PET-OMat-S+D3(BJ) (machine-learned potential) run on In4Ga2Se5S [P3m1], at 8 GPa finished: mean atomic volume = 23.0 Å³/atom
rev-vdW-DF2 run on Hf5SnN8 [F-43m, No. 216] finished: hole effective mass (harmonic mean over directions) = 0.578 m_0
DFT-PBEsol run on NiO (nickelous oxide) [I4/mmm, No. 139] (remark: not the ground state) finished: magnetic moment = 0.60 Bohr magnetons per atom
DFT-r2SCAN run on Ba2MgSeO6 [Fm-3m, No. 225] finished: enthalpy of formation = -2.29 eV per atom